4H-silicon carbide (P6$_3$mc, hexagonal), substitutional Li impurity at the Si site ($\mathrm{Li_{Si}}$), 4H polytype, quasi-cubic (k) Si site, charge -3, no free-carrier scattering, averaged over directions
functional: r2SCAN + T-matrix and Boltzmann transport
remark: this method missed its lab check on dopants that give free carriers; the defect's scattering is probably a little low
n$_{defect}$ for a 10% reduction in κ$_L$ at 300 K: 1.5e+19 per cm³
n$_{defect}$ for a 50% reduction in κ$_L$ at 300 K: 2.4e+20 per cm³

InGaZnO$_4$ in a low-density amorphous state at 5.53 g/cm³, In atom (neighbours O at 2.03, 2.10, 2.13 and 2.18 Å; H at 1.94 Å; nearest metal In at 3.21 Å; 1.94 Å from the defect) at an O vacancy holding one H (charge -1; as H on metal; the missing O was bonded to 3 In and 1 Zn; nearest metals In at 1.7 Å, Zn at 2.0 Å, In at 2.5 Å, In at 2.7 Å and In at 2.8 Å)
functional: HSE06 on r2SCAN geometries
remark: such values missed their lab check, which had only other elements; a learned potential made the glass; it may ionize in a larger cell; metals trap two of the electrons, and in HSE06 such forms are almost never as stable as charge +1
C_Q(¹¹⁵In): 226 MHz
EFG asymmetry parameter η: 0.66

an O vacancy in a stack of monoclinic HfO2(010) between TiN(001) electrodes with 7.5 more O per nm², 1.6 Å from the electrode's outer plane at interface 1, at a site bonded to 1 Hf + 1 Ti, 9.4×10¹³ per cm²
functional: hybrid DFT (HSE06)
remark: one site in one model; only metastable here; not checked against measurements
E$_f$ at the electrode's E$_F$ (O$_2$ molecule reference): 3.74 eV
scavenging energy to move this site's O into the electrode (negative if favourable), on an inner site of the electrode's N, which is pushed towards the interface or into it: 3.17 eV
O scavenging energy, site to pre-existing electrode N vacancy (negative if favorable): -1.00 eV
relocation energy of oxygen from this site to the nearest interface (negative if favorable): 1.48 eV

one titanium atom on a free-standing graphene sheet with a 21.8° tilt boundary of 5- and 7-membered carbon rings
functional: r2SCAN+rVV10
remark: not checked against measurements; assumes that the spin changes freely
through-sheet diffusion barrier from where the atom lands: 4.61 eV

amorphous multicomponent oxide with In, Ga and Zn cations in a mole ratio of 2:3:1, O atom (bonded to 1 In and 2 Ga; 2.45 Å from the defect) at interstitial H (charge -1; as H on metal; nearest metals Ga at 1.6 Å, Zn at 1.7 Å, Ga at 2.5 Å, Ga at 3.0 Å and In at 3.0 Å)
functional: LAK on r2SCAN geometries
remark: such values missed their lab check; a learned potential made the glass; usually not the lowest form at this charge; includes a lasting rearrangement of the glass
C_Q (e²qQ/h) of ¹⁷O: 5.33 MHz

Ru(0001) slab with H adatoms in threefold fcc sites at full monolayer coverage, N atom (bonded to O, and to 3 Ru of the surface) of intact adsorbed NO, coverage 0.99 per nm²
functional: r2SCAN+rVV10
remark: a bond of the surface opens
r(N-O): 1.20 Å
minimum adsorbate–substrate bond length d(N–Ru): 2.03 Å
d$_{max}$(N–Ru) to the surface: 2.09 Å
vertical distance above the highest heavy atom of the adsorbate-free surface: 1.5 Å

In3AlAs4 (P-43m), Na on In's site, an ordered alloy, in the growth that favours it most, with chemical potentials relative to the elements of -0.9 eV for Na and -0.6 eV for In
functional: r2SCAN+rVV10 with HSE06 band edges
remark: not checked against measurements
E$_f$(q = +2, E$_F$ = E$_{VBM}$): 2.75 eV
E$_f$(q = 0, E$_F$ = E$_{VBM}$): 2.58 eV
E$_f$(q = -1, E$_F$ = E$_{VBM}$): 2.75 eV
E$_f$(q = -2, E$_F$ = E$_{VBM}$): 3.32 eV
defect formation energy with E$_F$ halfway between the VBM and CBM: 2.23 eV

polar orthorhombic (Pca21) Hf0.5Zr0.5O2 with V on 12.5% of the cation sites and N on 6.25% of the anion sites, stress-free, one quasi-random Hf14Zr14V4O60N4 cell, lowest unconstrained path found for polarization reversal in 32 formula units
functional: DFT (LDA)
remark: not checked against measurements
ferroelectric switching barrier: 47.8 meV per formula unit

bixbyite-phase In$_2$O$_3$(111) after hydroxylation, with 3.4 OH/nm² in bridging positions, surface In atom (bonded to 5 O; 1.3 Å below the surface's top heavy atom; one of 3 alike)
functional: HSE06 ΔSCF on r2SCAN+rVV10 geometries
In 3d5/2 CLS relative to the substrate component: 0.22 eV

LaPdSb$_2$ (P4/nmm, tetragonal), r2SCAN structure
functional: HSE06 + Boltzmann transport with a constant mean free path
remark: not checked against measurements; without dispersion, so weakly bound layers or chains may lie too far apart
transverse ordinary magnetoresistance Δρ/ρ$_0$ (three-axis mean, B × mean free path = 100 T·nm): 3.4 %
transverse ordinary magnetoresistance Δρ/ρ$_0$ (three-axis mean, B × mean free path = 1000 T·nm): 76 %
orbital magnetoresistance with field parallel to current (average of three axes, B times mean free path = 100 T nm): 1.7 %
orbital magnetoresistance with field parallel to current (average of three axes, B times mean free path = 1000 T nm): 22 %

gaseous BF(OH)2, name: fluorodihydroxyborane
functional: ωB97M-V//ωB97X-D3(BJ)
cation energy change on optimisation from the neutral molecule's geometry: -0.41 eV

gaseous RhH2(OH)(CO)3
functional: ωB97X-D3(BJ)
remark: a species has a lower, rearranged form
molecular dipole moment: 2.64 D

perovskite CaTiO3 with 4 Zr for Ti in 8 formula units, one quasi-random cell, stress-free, space group P1, pseudocubic axes a ≤ b ≤ c, single domain at 0 K and fixed strain
functional: DFT (LDA)
remark: the same calculation in r2SCAN+rVV10 missed its lab check; the cell is polar, so this may be a frozen ferroelectric's response; r2SCAN+rVV10 overestimates undoped CaTiO3's permittivity
smallest principal value of the zero-frequency dielectric tensor: 38.4
principal static dielectric constant ε$_2$ (ε$_1$ ≤ ε$_2$ ≤ ε$_3$): 46.0
largest principal component of the total (electronic + ionic) static dielectric tensor: 76.9

(H$_2$)_i in amorphous In–Ga–Zn–O (In:Ga:Zn = 1:4:1), mean over sites beside voids
functional: hybrid DFT (HSE06)
remark: a learned potential made the glass; not checked against measurements
lowest single-hop migration barrier of H$_2$ in charge state 0: 1.12 eV
lowest activation energy E$_a$ for single-step conversion of H$_2$ to an M–H/OH pair at net charge 0: 0.79 eV

dissociative electron attachment to gas-phase YCl$_2$(SH) forming SH⁻ and YCl$_2$
functional: B2GP-PLYP-D3(BJ)//ωB97X-D3(BJ)
remark: not checked against measurements
0 K thermochemical limit for the reaction: 1.79 eV

H/Si(001)-(2×1) with rebonded SB-type steps, reaction H* + H* → H2(g) (recombinative desorption) at two neighbouring rebonded atoms at a step's foot (Ge-H and Ge-H), 4.73 nm² cell
functional: transition-state theory on r2SCAN+rVV10
remark: this method missed its lab check on barriers
log10[k(400 °C)/s⁻¹]: 2.0
log10[k(600 °C)/s⁻¹]: 4.9
log10[k(800 °C)/s⁻¹]: 6.7
log10[k(1000 °C)/s⁻¹]: 8.0